First-principles data

Q: What does r2SCAN molecular dynamics give for one impact of a neutral 15 eV Ar atom on bare Ge(100), with buckled dimers (p(2×2)) (incident along the normal, aimed at a point 0.1 Å from the middle of the widest gap between the top atoms, on a line that passes 1.88 Å from Ge 1.6 Å below the top and 0.26 Å from Ge 3.0 Å below the top, slab at 0 K, at the moment of the greatest force on the projectile) (remark: one trajectory, not a mean)?
A: The force on the bombarding species is 17.4 eV/Å, the distance between the projectile and the nearest Ge atom is 1.81 Å, the projectile depth below the topmost host atom (negative if above) is 1.30 Å and the projectile KE is 1.60 eV.

Task: estimate the r2SCAN molecular dynamics result for one impact of a neutral 25 eV Ar atom on α-quartz SiO2(0001) with 9.7 geminal silanols/nm² and 2.8 added HF/nm² (incident along the normal, on a line that passes 1.49 Å from H 2.4 Å above the top and 1.65 Å from O 1.6 Å above the top, slab at 0 K, at the moment of the greatest force on the projectile) (remark: one trajectory, not a mean).
Answer: force on the bombarding species 21.0 eV/Å, distance between the projectile and the nearest O atom 1.71 Å and projectile depth below the topmost host atom (negative if above) -1.25 Å

Task: estimate the r2SCAN molecular dynamics result for one impact of a neutral 50 eV Ar atom on fluorinated monoclinic HfO2(-111), with 18.3 F per nm², after 4.6 exchanges per nm² of O for 2 F (incident along the normal, on a line that passes 0.85 Å from F 2.1 Å below the top and 1.61 Å from Hf 2.9 Å below the top, slab at 0 K, at the moment of the greatest force on the projectile) (remark: one trajectory, not a mean).
Answer: force on the bombarding species 35.8 eV/Å, distance between the projectile and the nearest F atom 1.49 Å, projectile depth below the topmost host atom (negative if above) 1.24 Å and projectile KE 32.25 eV

Q: What does r2SCAN molecular dynamics give for one impact of a neutral 50 eV Ar atom on Si0.5Ge0.5(100)-(2×1), with one Cl on each dimer atom (incident at 75° from the normal, on a line that passes 1.96 Å from Cl 2.0 Å above the top and 1.78 Å from Cl 1.9 Å above the top, slab at 0 K, at the moment of the greatest force on the projectile) (remark: one trajectory, not a mean)?
A: The force on the bombarding species is 9.0 eV/Å, the distance between the projectile and the nearest Cl atom is 2.08 Å, the projectile depth below the topmost host atom (negative if above) is -3.98 Å and the projectile KE is 46.97 eV.

Q: What does r2SCAN molecular dynamics give for one impact of a neutral 25 eV Ar atom on β-Si3N4(0001) with 6.0 NH2 and 6.0 NH per nm² (incident along the normal, aimed at a point 0.1 Å from the highest Si atom, on a line that passes 0.52 Å from H 0.9 Å above the top and 0.98 Å from N at the top, slab at 0 K, at the moment of the greatest force on the projectile) (remark: one trajectory, not a mean)?
A: The force on the bombarding species is 15.5 eV/Å, the distance between the projectile and the nearest Si atom is 1.89 Å, the projectile depth below the topmost host atom (negative if above) is 0.00 Å and the projectile KE is 2.87 eV.

Task: estimate the r2SCAN molecular dynamics result for one impact of a neutral 50 eV Ar atom on Cl-terminated Si(100)-(2×1) (one Cl per dimer atom) (incident at 55° from the normal, on a line that passes 0.91 Å from Cl 1.9 Å above the top and 1.65 Å from Si 1.2 Å below the top, slab at 0 K, at the moment of the greatest force on the projectile) (remark: one trajectory, not a mean).
Answer: force on the bombarding species 42.2 eV/Å, distance between the projectile and the nearest Cl atom 1.51 Å, projectile depth below the topmost host atom (negative if above) -2.50 Å and projectile KE 26.03 eV